First-principles data

crystal, symmetry, case, theory, remark, result
AlB2-type zirconium diboride, "P6/mmm, hexagonal", -, N12, -, "average DOS within approximately ±0.4 eV of the Fermi level 0.107 states/eV per atom; directionally averaged bare plasma frequency 4.403 eV; in-plane Drude plasma frequency 4.484 eV; intraband plasma frequency ω_p (E ∥ c) 4.235 eV; product of resistivity and electron mean free path, averaged over directions 22.92 10⁻¹⁶ Ω m²; ρλ figure of merit for basal-plane transport 22.02 10⁻¹⁶ Ω m²"
Ti2NbNi, Cmmm, -, r2SCAN+rVV10, -, average DOS within approximately ±0.4 eV of the Fermi level 1.091 states/eV per atom
MgMnPt2, Pmmm, +0.75% uniaxial strain along [110], AM05, -, average DOS within approximately ±0.4 eV of the Fermi level 0.364 states/eV per atom; max. atomic spin moment m_s 3.816 μB
Ta2TiN3, P-62c, -, WC, -, average DOS within approximately ±0.4 eV of the Fermi level 0.260 states/eV per atom
CuAu-type NbIr, -, -, HSE12s, -, average DOS within approximately ±0.4 eV of the Fermi level 0.654 states/eV per atom
BaZn2Bi2, Fmmm, -, DFT-PBEsol, -, average DOS within approximately ±0.4 eV of the Fermi level 0.270 states/eV per atom
orthorhombic Ta5NbS4, "Cmmm, orthorhombic", -, rVV10, doubtful, average DOS within approximately ±0.4 eV of the Fermi level 0.524 states/eV per atom
orthorhombic TiMnAu4, "Cmmm, orthorhombic", -, DFT-r2SCAN, -, average DOS within approximately ±0.4 eV of the Fermi level 0.381 states/eV per atom; DOS spin polarization near E_F 18.35 %; maximum zone-centre phonon frequency ω_max of the modelled cell 227.4 1/cm; max. atomic spin moment m_s 4.349 μB; enthalpy of mixing ΔH_mix from the I4/mmm end members MnAu2 and TiAu2 -8.849 meV per atom